YSc2Al3N6 (P2/m) | PET-MAD-S 1.6 (machine-learned potential) (remark: doubtful: the cell and its end members may not have kept one structure) | mixing energy relative to YSc5N6 and YAl5N6 in the P2/m structure 154.3 meV atom⁻¹